{"formula": "cuprite (Cu2O)", "case": "tin dopant on a copper site", "xc": "r²SCAN", "Bader charge of the Sn atom (defect charge +1) [e]": 0.91, "Bader charge of the Sn atom (defect charge 0) [e]": 0.67, "Bader charge of the Sn atom (defect charge -1) [e]": 0.75}
{"formula": "regular O atom near the interface of an amorphous Al2O3 film on a bixbyite In2O3(001) surface", "case": "5.1 Å into the amorphous Al2O3 from interface 2, total charge +1, reaction: O-H → H on another O, sought towards the channel's middle", "xc": "HSE06 + transition-state theory with a kT/h prefactor", "remark": "one path at one site in one model; the reactants have a lower arrangement; not checked against measurements", "log10 of the zero-point-corrected forward rate per second (at 125 °C)": 8.5, "log10 of the zero-point-corrected forward rate per second (at 400 °C)": 10.5}
{"formula": "non-crystalline Al2O3 with 7.2 surface OH groups per square nanometer", "case": "reaction O-H* + Hf(NMe2)4 → O-Hf(NMe2)3* + HNMe2 (Hf(NMe2)4 = tetrakis(dimethylamido)hafnium) at a full inhibitor layer of acetic acid (bound by AcOH + OH* → C2H3O2* + H2O; 5.4 per nm²), 1.11 nm² supercell, gas pressure 10 Pa", "xc": "transition-state theory on optB88-vdW//r2SCAN+rVV10", "remark": "not checked against measurements; a surface atom is drawn up, over an unknown barrier; one patch of a glass that a learned potential made; the reference layer relaxed to a lower form; the slab has a lower form; with estimated vibrations", "log10 of the reverse rate constant in s⁻¹ (250 °C)": 7.6}
{"formula": "gas-phase dissociation SiCpH2 → SiH2 + Cp", "xc": "B2GP-PLYP-D3(BJ)//ωB97X-D3(BJ)", "remark": "not checked against measurements", "bond dissociation energy at 0 K [eV]": 2.13}
{"formula": "Si–Ge bond oxidation in SiH2(GeH3)-GeH3 (SiGe model cluster) by aqueous ClO⁻", "case": "multistep oxidation in 1 M etchant with 3 extra explicit solvent waters", "xc": "ωB97M-V/SMD//B3LYP-D4", "remark": "this method missed its lab check", "electronic energy of the reactant complex relative to the separated reactants [kJ/mol]": -24.1, "electronic energy of the first transition state relative to the separated reactants (Si-O forms) [kJ/mol]": -17.9, "electronic energy of the intermediate relative to the separated reactants (adduct) [kJ/mol]": -22.1, "electronic energy of the second transition state relative to the separated reactants (Ge-O forms, Si-Ge breaks and O-Cl breaks) [kJ/mol]": -1.8, "electronic energy of the product complex relative to the separated reactants [kJ/mol]": -443.4}
{"formula": "Si", "case": "defect pair of hydrogen at an interstitial site and a platinum substitutional, charge 0, spin 1/2, about Cs symmetry, nucleus: Si with 3 Si at 2.35 to 2.37 Å and 1 Pt at 2.38 Å, 2.38 Å from the atom with the most spin", "xc": "DD-PBE0 on HSE06 geometries", "net spin on the atom (in its Voronoi cell) [electrons]": 0.018}
{"formula": "Cu_Ni substitutional defect at the (110) twin boundary in MnP-type NiSi", "case": "substitutional at a Ni site 2.9 Å from the GB plane, one solute per 0.68 nm²", "xc": "r²SCAN", "remark": "not checked against measurements", "segregation energy from a substitutional site in bulk NiSi (negative if bound) [eV]": -0.09}
{"formula": "Ni(NO)* → Ni* + NO* on the Al/Ni-terminated (110) surface of NiAl", "xc": "harmonic transition-state theory on optB88-vdW//rev-vdW-DF2", "remark": "the same calculation in rev-vdW-DF2 missed its lab check on barriers; an earlier saddle may be higher", "log10 of the forward rate constant in s⁻¹ (200 °C)": 4.4, "log10 of the forward rate constant in s⁻¹ (300 °C)": 5.6, "log10 of the forward rate constant in s⁻¹ (400 °C)": 6.5, "log10 of the backward rate constant in s⁻¹ (300 °C, per site at unit coverages)": 8.2}
{"formula": "gaseous LaHEt2", "case": "name: diethylhydridolanthanum", "xc": "ωB97X-D3(BJ)", "zero-point energy [eV]": 3.511}
{"formula": "reaction cyclo[CH2CH2CH2CHCH2CH2CHCH]* → cod* + H* on Si-terminated IrSi(011) (axes b < a < c)", "case": "cod: 1,5-cyclooctadiene", "xc": "RPBE//rev-vdW-DF2", "activation barrier from the adsorbed reactant [eV]": 1.13}
{"formula": "zincblende Ge0.5Si0.5", "case": "copper at an interstitial site, ordered cell, defect charge +1", "xc": "r²SCAN", "remark": "rough, as an atom is too loosely held to be harmonic", "on-site force constant of Cu (in any direction) [eV/Å²]": 2.2}
{"formula": "molybdenum interstitial in amorphous GeSe2", "case": "charge q = +2, E_F − E_VBM = E_g/2, mean of the per-cell minimum-energy sites", "xc": "HSE06 on r2SCAN geometries", "remark": "not checked against measurements; a learned potential made the glass; the guest binds to a flaw of the glass in some cells; the glass settled further in some cells", "solution energy (against a free Mo atom) [eV]": -4.31}
{"formula": "an isolated pair of neutral Ge and Ir atoms", "case": "lowest electronic state found, classical scattering by the repulsive part of the potential, by centre-of-mass energy", "xc": "scalar-relativistic ωB97M-V", "remark": "not checked against measurements", "momentum-transfer cross section (at 100 eV) [Å²]": 4.60, "momentum-transfer cross section (at 300 eV) [Å²]": 3.01, "momentum-transfer cross section (at 1000 eV) [Å²]": 1.71, "momentum-transfer cross section (at 3000 eV) [Å²]": 0.960}
{"formula": "gaseous SnI2", "xc": "PBE0-D3(BJ)", "Sn-I distance (centre to ligand) [Å]": 2.729, "intrinsic atomic orbital charge on the central Sn [e]": 0.46, "Bader charge on the central Sn [e]": 0.91}
{"formula": "SiMe3(NHSiMe3) adsorbed on bare Ru(0001)", "case": "coverage 0.99 per nm², reacted: split into Si2C5H16N (on Ru) and CH3 (on Ru), 1 Si-C bond opened", "xc": "rev-vdW-DF2", "remark": "the same calculation in r2SCAN+rVV10 missed its lab check; other products may be lower", "reactive adsorption energy from the gas (negative if exothermic) [eV]": -1.57}
{"formula": "RuSi", "sg": "Pm-3m, cubic", "case": "randomly distributed Ru vacancies, mean over directions with stationary atoms, defect-to-lattice-site ratio 2.8:100, or 6% of the ruthenium positions", "xc": "LDA + Kubo-Greenwood on PBEsol geometries", "remark": "not checked against measurements; the extrapolation to zero broadening is over 20% unsure", "residual resistivity [μΩ cm]": 14.3, "residual resistivity per defect concentration [μΩ cm per % of sites]": 5.1}
{"formula": "rhombohedral perovskite LaAlO3", "case": "platinum at an interstitial site", "xc": "r2SCAN with HSE06 band edges", "remark": "a lower state may be missing; a further charge may be stable; the carriers may be the host's own; a charge may not be stable", "highest stable charge [e]": 3}
{"formula": "elementary step CH3CHNCH3* + * → CH3CNCH3* + H* on Cu(111)", "xc": "RPBE//rev-vdW-DF2", "remark": "the reactant is unbound in this method, so this means little", "activation barrier from the adsorbed reactant [eV]": 1.16}
{"formula": "gas-phase reaction YCl3(SMe2) → YCl3 + Me2S", "xc": "a collision-limit estimate on ωB97M(2)//PBE0-D3(BJ)", "remark": "not checked against measurements", "log10 of an upper bound on the high-pressure rate constant in s⁻¹ (200 °C)": 4.1, "log10 of an upper bound on the high-pressure rate constant in s⁻¹ (300 °C)": 6.5, "log10 of an upper bound on the high-pressure rate constant in s⁻¹ (400 °C)": 8.1}
{"formula": "a-HfO2/a-SiO2 between TiN(001) electrodes with 1.7 extra O atoms per nm²", "case": "N on O's site (2.0 Å into the amorphous HfO2 from the electrode's outer plane; nearest its centre are N at 0.0 Å, Ti at 1.9 Å and Hf at 2.0 Å) in a stack", "xc": "PBEsol on r2SCAN geometries", "remark": "atoms' shifts narrowly missed their lab check; one small model of the interface", "initial-state Ti 2p binding-energy shift caused by the defect (one atom 3.6 Å from the defect's centre) [eV]": -0.04}
{"formula": "ScPdSi", "sg": "Pnma, orthorhombic", "case": "DFT-r2SCAN optimised structure, b_0 < a_0 < c_0", "xc": "LAK", "product ρλ of resistivity and mean free path (constant mean free path, along a) [×10⁻¹⁶ Ω m²]": 30.0, "product ρλ of resistivity and mean free path (constant mean free path, along b) [×10⁻¹⁶ Ω m²]": 9.90, "product ρλ of resistivity and mean free path (constant mean free path, along c) [×10⁻¹⁶ Ω m²]": 29.7, "product ρλ of resistivity and mean free path (constant mean free path, from the conductivity's mean over directions) [×10⁻¹⁶ Ω m²]": 17.9}
{"formula": "a-Si3N4 surface bearing 4.3 NH2 groups and 4.3 NH groups per nm²", "case": "(1,3-cyclohexadiene)(p-cymene)ruthenium adsorbed, 1.16 nm² supercell, gas pressure 10 Pa", "xc": "transition-state theory on rev-vdW-DF2//r2SCAN+rVV10", "remark": "not checked against measurements; one patch of a glass that a learned potential made; the slab has a lower form", "log10 of the equilibrium fractional coverage by the intact molecule, ignoring reactions (250 °C)": -6.7}
{"formula": "isolated neutral He–Cu diatomic system", "case": "lowest-energy electronic state found", "xc": "scalar-relativistic r2SCAN", "highest occupied orbital energy (1.2 Å apart) [eV]": -4.12, "highest occupied orbital energy (1.3 Å apart) [eV]": -4.21, "highest occupied orbital energy (1.4 Å apart) [eV]": -4.30, "highest occupied orbital energy (1.5 Å apart) [eV]": -4.40, "highest occupied orbital energy (1.6 Å apart) [eV]": -4.49, "highest occupied orbital energy (1.8 Å apart) [eV]": -4.67}
{"formula": "short-circuited MIM structure (insulator: wurtzite AlN(0001), electrodes: IrAl(110))", "case": "8 cation planes thick, CsCl-type IrAl strained to fit the film, abrupt single-domain model, polarized from bottom to top, with one N moved from the film's outermost layer into the electrode at the bottom interface, one per 83 Å², neutral cell, planes counted from the interface that the polarization points away from", "xc": "r2SCAN+rVV10", "remark": "not checked against measurements; the electrode is strained by up to 5.8%; an electrode reconstructed", "out-of-plane polar cation-anion offset in cation plane 7 [Å]": 0.59, "out-of-plane polar cation-anion offset in cation plane 8 [Å]": 0.62}